Calculated properties

Task: estimate the hybrid DFT (HSE06) result for HgSe (mercuric selenide) (No. 59).
Answer: calculated band gap 0.33 eV
Experimentally, HgSe (F-43m) has a band gap of 0.0 eV (zero-gap material).

Task: estimate the HSEsol result for V$_{11}$Cr intermetallic (No. 65).
Answer: density of states within about 0.4 eV of the Fermi level 1.197 states/eV per atom

Task: estimate the DFT (PBEsol) result for yttrium bismuth telluride (Y$_{5}$Bi$_{4}$Te) (No. 87).
Answer: formation energy -1.07 eV/atom

Q: What does r2SCAN+SOC give for the HfZrCSb (11$\bar{2}$0) surface (No. 164) (8.5 Å film)?
A: The work function is 3.96 eV.

Task: estimate the DFT (PBEsol) result for Au$_{2}$SiSb$_{5}$Se$_{6}$ (No. 8) (far pair).
Answer: density of states within about 0.4 eV of the Fermi level 0.344 states/eV per atom

Q: What does DFT (LDA) give for In substituting for Ge (site 4 of 4) in Ge4C (P-1) (1 in 24) (remark: doubtful: it includes the strain energy of another functional's geometry)?
A: The substitution energy is 0.89 eV.

Task: estimate the hybrid DFT (HSE06) result for Ga$_{4}$AlAsSb$_{4}$ (No. 8).
Answer: calculated band gap 0.86 eV

Q: What does DFT (PBEsol) give for titanium tantalum selenide (TiTaSe$_{4}$) (No. 12)?
A: The density is 6.355 g/cm³, the mean distance to the nearest neighbour is 2.483 Å, the lattice constant a is 15.14 Å, the lattice constant b is 5.075 Å, the lattice constant c is 7.837 Å and the β of the conventional cell is 109.0 °.